DFT results

WReTe₄ (Cmm2, orthorhombic); rMS-RPBEl; calculated band gap 0.00 eV
Mn₂Fe₂Pd₃ (Imm2, orthorhombic); HSE06; calculated band gap 0.00 eV
SnPt₂SSe₅ (Cm, monoclinic); LDA; calculated band gap 0.42 eV
CaS₂C₂O₆F₆ (R3̄, rhombohedral), +1.2% (0001) biaxial strain; evGW@r2SCAN; calculated band gap 11.24 eV